First-principles data

crystal	symmetry	theory	result
SnSc2Sm2SiO	C2/m	DFT (r2SCAN)	formation energy per atom -1.6 eV/atom
Be2Co2Zr	C2/m	DFT (r2SCAN)	rigidity modulus 58 GPa; Young's modulus (Y) 153 GPa
WCrBi4O12	C2	r²SCAN+U	calculated bandgap energy 2.0 eV
Ta3AlN4	P63/mmc	DFT (r2SCAN)	ρ 12.97 g/cc; cohesive energy Ec 7.14 eV/atom; density of states at the Fermi level 0.011 per eV per atom
Na2S·5H2O	Cmcm	r²SCAN+rVV10	bulk modulus B 31 GPa
SrCaBeSO4F4	I-4m2	r²SCAN+rVV10	rigidity modulus 25 GPa; Young's modulus (Y) 67 GPa
(100)-oriented MgCaS2 surface	Fd-3m	r²SCAN+rVV10	surface energy γ 0.6 J/m2
K3GeTe3	C2/c	r²SCAN+rVV10	ρ 3.70 g/cc; E_compound − E_competing phases -48 meV atom⁻¹; cohesive energy Ec 3.00 eV/atom